First-principles data

ZrTi2Nb2N5 in I4mm by GGA-PBEsol (remark: without LO-TO splitting) → highest-frequency Γ mode without LO–TO splitting 600 cm-1
RuRh2Pt in P4mm by GGA-PBEsol (remark: without LO-TO splitting) → highest-frequency Γ mode without LO–TO splitting 242 cm-1
InGa4P5 in R3m by PET-OMat-S (machine-learned potential) (remark: without LO-TO splitting) → highest-frequency Γ mode without LO–TO splitting 372 cm-1
ordered MgGe0.5Si0.5O3 in P21/c by rigid-ion Morse (force field) (remark: without LO-TO splitting) → highest-frequency Γ mode without LO–TO splitting 932 cm-1
TiPd4Ni3Ge4 in P-42m by GGA-PBEsol (remark: without LO-TO splitting) → highest-frequency Γ mode without LO–TO splitting 307 cm-1
Ru3CoNiAl5 in P4mm by GGA-PBEsol (remark: without LO-TO splitting) → highest-frequency Γ mode without LO–TO splitting 389 cm-1
Rh2CoAl in Fm-3m by SevenNet-l3i5 (machine-learned potential) (remark: without LO-TO splitting) → highest-frequency Γ mode without LO–TO splitting 280 cm-1
VNi in P4/nmm by GGA-PBEsol (remark: without LO-TO splitting) → highest-frequency Γ mode without LO–TO splitting 316 cm-1
Ba2GeBi2 in C2/m by GGA-PBEsol (remark: without LO-TO splitting) → highest-frequency Γ mode without LO–TO splitting 171 cm-1
Sr2SiO4 in P21/m by rigid-ion Morse (force field) (remark: without LO-TO splitting) → highest-frequency Γ mode without LO–TO splitting 882 cm-1
VCo8 in I4/mmm by GGA-PBEsol (remark: doubtful; without LO-TO splitting) → highest-frequency Γ mode without LO–TO splitting 275 cm-1
BeZn2SeTe2 in P3m1 by PET-OMAD-S (machine-learned potential) (remark: without LO-TO splitting) → highest-frequency Γ mode without LO–TO splitting 508 cm-1
MgSc3Fe2 in P4/mmm by SevenNet-0 (machine-learned potential) (remark: without LO-TO splitting) → highest-frequency Γ mode without LO–TO splitting 215 cm-1
RuWO5 in Pmma by GGA-PBEsol (remark: without LO-TO splitting) → highest-frequency Γ mode without LO–TO splitting 940 cm-1
Pd4Bi3 in I4/mmm by r²SCAN (remark: without LO-TO splitting) → highest-frequency Γ mode without LO–TO splitting 131 cm-1
YFeCrSi2 in I-4m2 by PET-OMat-S (machine-learned potential) (remark: without LO-TO splitting) → highest-frequency Γ mode without LO–TO splitting 407 cm-1
Ba2Cu2Cd2S5 in C2/m by MACE-MPA-0 (machine-learned potential) (remark: without LO-TO splitting) → highest-frequency Γ mode without LO–TO splitting 273 cm-1
Mn2CoAl2B2 in Cmmm by PET-OMat-S (machine-learned potential) (remark: without LO-TO splitting) → highest-frequency Γ mode without LO–TO splitting 883 cm-1
PdNiGeSi in Pmc21 by PET-OMat-S (machine-learned potential) (remark: without LO-TO splitting) → highest-frequency Γ mode without LO–TO splitting 336 cm-1
MgSc2Zn in P4/mmm by PET-OMAD-S (machine-learned potential) (remark: without LO-TO splitting) → highest-frequency Γ mode without LO–TO splitting 250 cm-1
HfNbCS in P-6m2 by GGA-PBEsol (remark: without LO-TO splitting) → highest-frequency Γ mode without LO–TO splitting 646 cm-1
ordered Ta0.1Nb0.9 in P4/mmm by MACE-MPA-0 (machine-learned potential) (remark: without LO-TO splitting) → highest-frequency Γ mode without LO–TO splitting 212 cm-1
VMoRu in P4/nmm by MACE-MPA-0 (machine-learned potential) (remark: without LO-TO splitting) → highest-frequency Γ mode without LO–TO splitting 269 cm-1
Au2Ag6Sb in Immm by PET-MAD-S 1.6 (machine-learned potential) (remark: without LO-TO splitting) → highest-frequency Γ mode without LO–TO splitting 148 cm-1
Sc2V3O8 in C2/m by GGA-PBEsol (remark: without LO-TO splitting) → highest-frequency Γ mode without LO–TO splitting 697 cm-1
Fe10Si in C2/m by MACE-MPA-0 (machine-learned potential) (remark: without LO-TO splitting) → highest-frequency Γ mode without LO–TO splitting 303 cm-1
ScTe4 in P4/mcc by PET-MAD-S 1.6 (machine-learned potential) (remark: without LO-TO splitting) → highest-frequency Γ mode without LO–TO splitting 214 cm-1
Ag2Cu4Al in R3m by PET-OMat-S (machine-learned potential) (remark: without LO-TO splitting) → highest-frequency Γ mode without LO–TO splitting 288 cm-1
Ta3Au2 in I4/mmm by PET-MAD-S 1.6 (machine-learned potential) (remark: without LO-TO splitting) → highest-frequency Γ mode without LO–TO splitting 179 cm-1
Ag5Cu in Cm by GGA-PBEsol (remark: without LO-TO splitting) → highest-frequency Γ mode without LO–TO splitting 192 cm-1
CaAg2GeS4 in I222 by PET-OMAD-S (machine-learned potential) (remark: without LO-TO splitting) → highest-frequency Γ mode without LO–TO splitting 377 cm-1
FeCo5Pd2 in P3m1 by r²SCAN (remark: without LO-TO splitting) → highest-frequency Γ mode without LO–TO splitting 289 cm-1